DFT results

amorphous indium zinc oxide with an atomic In:Zn ratio of 1:5, O atom (bonded to 4 Zn; 3.29 Å from the defect) at interstitial H (charge +1; as a hydroxyl; nearest metals Zn at 2.3 Å, Zn at 2.3 Å, Zn at 2.6 Å, Zn at 2.6 Å and Zn at 2.7 Å) | HSE06 on r2SCAN geometries (remark: such values missed their lab check; a learned potential made the glass) | ¹⁷O quadrupolar coupling constant C_Q 4.32 MHz
amorphous In-Ga oxide (In:Ga = 3:1), O atom (bonded to 1 In and 2 Ga at 1.84 to 2.17 Å), defect-free, quenched sample 7 | LAK on r2SCAN geometries (remark: such values missed their lab check; a learned potential made the glass) | ¹⁷O quadrupolar coupling constant C_Q 5.37 MHz
Sn in I41/amd, white-tin-type structure, in shear on (010) along [100], other stresses relaxed | DFT-r2SCAN | relative volume change at 1.4% shear strain 0.0 % | relative volume change at 3.5% shear strain 0.0 % | relative volume change at 7% shear strain 0.1 % | relative volume change at 10.5% shear strain 0.2 % | relative volume change at 12.2% shear strain 0.3 % | relative volume change at 14% shear strain 0.4 %
otherwise H-covered Si(001)-2×1 with rebonded SB steps, reaction BCl3(g) → BCl2* + Cl* (dissociative adsorption) at the two atoms of the upper terrace's last dimer (bare Si and bare Si), 4.73 nm² cell | r2SCAN+rVV10 (remark: a bare dimer is flat rather than buckled in some state) | ΔE_ZPE of the intrinsic activation barrier (adsorbed state → TS) -0.01 eV | ΔZPE of the transition state relative to the separated reactants -0.01 eV | ZPE contribution to the adsorption energy of the precursor state before reaction 0.00 eV | ZPE correction to the reaction energy, separated reactants → product 0.03 eV